Calculated properties

* Pbcn Hf$_{0.5}$Zr$_{0.5}$O$_{2}$ (100) slab in vacuum (6 cation layers), indexed on a 4.9 × 5.7 × 5.2 Å cell, Hf and Zr in alternate planes, in-plane lattice relaxed, with areas as cut, bare: HSE06 on r2SCAN+rVV10 geometries (remark: this method missed its lab check; the k-mesh can miss a band edge) E$_{vac}$ − E$_{VBM}$(bulk) averaged over both surfaces 8.90 eV
* a free-standing (-111) film of 3 cation layers cut from monoclinic (P21/c) HfO2, with 4 H2O taken up on each face per 44 Å² cell: r2SCAN+rVV10 (remark: not checked against measurements; some molecules are loosely bound and turn easily; sensitive to the arrangement of H; the k-mesh can miss a band edge) ionisation energy on the higher-vacuum-level side 5.52 eV, IE (lower-E$_{vac}$ face) 5.48 eV, E$_{EA}$ on the high-vacuum-level side of the film 0.68 eV, electron affinity χ at the face with the lower vacuum level 0.65 eV, calculated VBM–CBM gap (counting any surface states) 4.8 eV
* free-standing ZrO$_{2}$ slab (parent phase: polar orthorhombic Pca21, orientation: (010), cation layers: 8), P ∥ c, 2 × (O → 2 F) per face, 27 Å² cell: HSE06 on r2SCAN+rVV10 geometries (remark: not checked against measurements; the k-mesh can miss a band edge) mean ionization potential (IP) of the top and bottom surfaces 8.58 eV, electron affinity averaged over both surfaces 3.13 eV, calculated VBM–CBM gap (counting any surface states) 5.5 eV